Computed values

Al3AsPSb (P3m1, No. 156), biaxial ε∥ = -4.5%, (0001) plane | r2SCAN | energy difference ΔE with respect to the unstrained lattice 52.14 meV per atom | avg. in-plane stress (+ = tension) -7.918 GPa
CuAgAl2Se4 (copper silver aluminum selenide) (I-4, No. 82) | PBE0 | theoretical bandgap energy 2.86 eV